[TASK] CoAu6Al (space group P4/mmm) (remark: not the ground state): magnetization M = 0.00 Bohr magnetons per atom
[PET-OMat-S (machine-learned potential)] NiPd₄Co₅ (space group P3m1, trigonal), +1% uniaxial strain along [1-100]: V/N = 12.9 Å³/atom
[LAK] MoK₃Te₄ (space group I4̄3m, cubic): magnetization M = 0.12 Bohr magnetons per atom
[rMS-RPBEl] Sr3PtAl2InSb2 (space group Amm2) (remark: doubtful: it includes the strain energy of another functional's geometry): formation energy from the elements = -0.70 eV/atom